DFT results

Formula; Space group; Case; Method; Result; experiment
Co; Im-3m; -; r2SCAN+rVV10; total magnetic moment per atom 1.9 μ_B/atom; saturation moment per atom = 1.41 μB (bcc)
GaInNSb; Pmm2; -; PBEsol; average electron speed at the Fermi level 7.237 10⁵ m/s; -
VMnO4; Cmcm; +1.5% uniaxial strain along [100]; LDA; "d_max from Mn to its first coordination shell 1.910 Å; mean transverse normal strain -0.654 %"; -
CdSnCs2I6; P4/m; -0.75% biaxial strain in the (100) plane; SevenNet-0 (machine-learned potential); "strain energy per atom 0.403 meV atom⁻¹; average in-plane stress (tensile positive) -0.187 GPa"; -